Calculated properties

Formula & Case & Theory & Remark & Result \\
\hline
fluorine-terminated bixbyite-type In2O3(111) with a F surface density of 3.4 nm⁻² & ligand transfer F* + Hacac → acac* + HF, which hands acac to a top In atom (originally bonded to 3 O and 3 F), 1.78 nm^2 surface supercell & r2SCAN+rVV10 & not checked against measurements & relative energy of the most stable bound configuration found, referenced to the separated reactants -1.49 eV \\
fluorinated wurtzite ZnO(10-10) with 11.9 F/nm² & ligand transfer F* + Ga(CH3)3 → CH3* + GaF(CH3)2, which hands CH3 to a top Zn atom (originally bonded to 4 F and 1 O), 1.34 nm^2 surface supercell & HSE06-D3(BJ)//r2SCAN+rVV10 & not checked against measurements; the surface is metastable, as it has a lower form & relative energy of the most stable bound configuration found, referenced to the separated reactants -1.36 eV; ΔE from the most strongly bound state found to the isolated products 1.62 eV \\
amorphous Al2O3 with 7.2 F per nm² & ligand transfer F* + B(CH3)3 → CH3* + BF(CH3)2, which hands CH3 to a top Al atom (originally bonded to 2 O and 2 F), 1.11 nm² cell & r2SCAN+rVV10 & not checked against measurements; one patch of a glass that a learned potential made; the surface is metastable, as it has a lower form & relative energy of the most stable bound configuration found, referenced to the separated reactants -0.63 eV; ΔE from the most strongly bound state found to the isolated products 0.90 eV \\
α-AlF3(01-12), five-coordinated site & ligand transfer F* + Sn(acac)2 → acac* + SnF(acac), which hands acac to a top Al atom (originally bonded to 5 F), 1.92 nm^2 surface supercell & RPBE//r2SCAN+rVV10 & not checked against measurements & relative energy of the most stable bound configuration found, referenced to the separated reactants -1.80 eV; ΔE from the most strongly bound state found to the isolated products 0.93 eV \\
m-HfO2(-111) fluorinated to 18.3 F per nm² & ligand transfer F* + TiCl4 → Cl* + TiFCl3, which hands Cl to a top Hf atom (originally bonded to 5 F and 3 O), 1.31 nm^2 surface supercell & ωB97M-V//r2SCAN+rVV10 & not checked against measurements; the starting site has a lower form; the surface is metastable, as it has a lower form & relative energy of the most stable bound configuration found, referenced to the separated reactants -1.24 eV \\
amorphous-phase AlOF & ligand transfer F* + SiCl(CH3)3 → Cl* + SiF(CH3)3, which hands Cl to a top Al atom (originally bonded to 4 F and 2 O), 1.39 nm^2 surface supercell & ωB97M-V//r2SCAN+rVV10 & not checked against measurements; one site of one small amorphous model; the starting site has a lower form & relative energy of the most stable bound configuration found, referenced to the separated reactants -1.59 eV; ΔE from the most strongly bound state found to the isolated products 1.50 eV \\
InF3 (01-12) surface & ligand transfer F* + Ga(CH3)3 → CH3* + GaF(CH3)2, which hands CH3 to a top In atom (originally bonded to 6 F), 1.17 nm^2 surface supercell & rev-vdW-DF2//r2SCAN+rVV10 & not checked against measurements & relative energy of the most stable bound configuration found, referenced to the separated reactants -1.92 eV; ΔE from the most strongly bound state found to the isolated products 1.91 eV \\
fluorinated β-Ga2O3(010), with 11.6 F per nm² & ligand transfer F* + SnCl4 → Cl* + SnFCl3, which hands Cl to a top Ga atom (originally bonded to 3 F and 2 O), 1.37 nm² cell & rev-vdW-DF2//r2SCAN+rVV10 & not checked against measurements; the surface is metastable, as it has a lower form & relative energy of the most stable bound configuration found, referenced to the separated reactants -1.43 eV; ΔE from the most strongly bound state found to the isolated products 1.38 eV \\
HfF4 (-111) surface & ligand transfer F* + HCl → Cl* + HF, which hands Cl to a top Hf atom (originally bonded to 6 F), 1.78 nm^2 surface supercell & ωB97M-V//r2SCAN+rVV10 & not checked against measurements & relative energy of the most stable bound configuration found, referenced to the separated reactants -0.52 eV; ΔE from the most strongly bound state found to the isolated products 0.73 eV \\